{"compound": "(101) CuYOTe surface", "space_group": "P4/nmm", "system": "Y termination above CuO, from the bulk band edges", "method": "r²SCAN", "VBM depth below vacuum [eV]": 3.24}
{"compound": "BaZnO₂ (barium zinc oxide)", "space_group": "P3₁21", "system": "neutral V_O center, O-rich growth conditions", "method": "r²SCAN", "unrelaxed defect formation energy [eV]": 5.04, "change in total magnetic moment [μ_B]": 0.0}
{"compound": "(331) pyrochlore Pt₂Nd₂O₇ surface", "system": "O termination above 2 Pt (out of NdPt₃), O and O and, on the other side, 2 O termination above NdPt (out of NdPt₃) and 2 O", "method": "r²SCAN", "mean surface excess energy per unit area [J/m^2]": 1.52, "average isotropic surface stress (positive = tensile) [N/m]": 1.5}
{"compound": "C₅H₁₀Ag₂N₄S₂", "space_group": "P2/c", "method": "r²SCAN+rVV10", "layer thickness between outermost atomic planes [Å]": 6.28, "stacking period per layer in the parent crystal [Å]": 6.37, "closest interlayer contact distance [Å]": 2.25}